- SrFe$_2$O$_4$·H$_2$O [Cm]: r²SCAN+rVV10 magnetic moment 0.0 μB/atom
- La$_3$Pd$_3$Bi$_4$ [I-43d]: r²SCAN+rVV10 magnetic moment 0.0 μB/atom
- Li2GeF6 [P42/mnm]: r²SCAN+rVV10 magnetic moment 0.0 μB/atom
- T2-MgAl$_2$C$_2$: PBE magnetic moment 0.0 μB/atom
- Cs$_3$N$_2$Br$_9$ [Cm]: r2SCAN magnetic moment 0.0 μB/atom
- CdC2O4 [P21/c]: r2SCAN magnetic moment 0.0 μB/atom
- La$_4$CNTeCl$_3$ [R3m]: r²SCAN+D4 magnetic moment 0.0 μB/atom
- BaCuSn2 [Cmcm]: PBE magnetic moment 0.0 μB/atom
- Nb$_2$VAu [Ama2]: PBE magnetic moment 0.3 μB/atom
- Y$_2$Fe$_3$Ir [P6$_3$/mmc]: PBE magnetic moment 0.0 μB/atom
- KCuSe [P-6m2]: r2SCAN magnetic moment 0.0 μB/atom
- Na6LiS3Br [P63mc]: r2SCAN magnetic moment 0.0 μB/atom
- WMoRu2 [Pmm2]: r2SCAN magnetic moment 0.0 μB/atom
- CsCaBi [P-62m]: HSEsol magnetic moment 0.0 μB/atom
- TlVCl3 [P63/mmc]: r2SCAN magnetic moment 0.0 μB/atom
- Pd$_2$TlSb [P-6m2]: LDA magnetic moment 0.0 μB/atom
- Ba$_2$FeRhO$_6$ [R-3m]: r2SCAN magnetic moment 0.5 μB/atom
- Lu$_2$YO$_3$F$_3$ [P-3m1]: r2SCAN magnetic moment 0.0 μB/atom
- CsHgF [P4/nmm]: r2SCAN magnetic moment 0.0 μB/atom
- SrOsSi [P4/nmm]: r2SCAN magnetic moment 0.0 μB/atom
- BiCuF$_6$ [P-31c]: r2SCAN magnetic moment 0.0 μB/atom
- Bi$_2$ScGaO$_6$ [Pm]: r²SCAN+rVV10 magnetic moment 0.0 μB/atom
- BaMnBiSb [Imm2]: r2SCAN magnetic moment 0.0 μB/atom
- Ce$_2$AlB$_9$ [Cmmm]: r2SCAN (remark: the magnetic order is undecided) magnetic moment 0.1 μB/atom
- MnTa$_3$O$_6$ [P6$_3$/mcm]: PBE magnetic moment 0.0 μB/atom
- PbTa$_2$S$_3$ [P-3m1]: r²SCAN+rVV10 magnetic moment 0.0 μB/atom
- ThNi$_4$Si [Cmmm]: r2SCAN magnetic moment 0.0 μB/atom
- YNiSi$_2$ [Immm]: r2SCAN magnetic moment 0.0 μB/atom
- Ho$_2$SbTe [P-6m2]: r2SCAN (remark: 4f moments left out) magnetic moment 0.0 μB/atom
- RaHfO3 [Pm-3m]: PBEsol magnetic moment 0.0 μB/atom
- ThCl$_2$F$_2$ [Pnma]: r²SCAN+rVV10 magnetic moment 0.0 μB/atom
- Rb$_2$PtS$_7$ [P2$_1$/m]: r²SCAN+rVV10 magnetic moment 0.0 μB/atom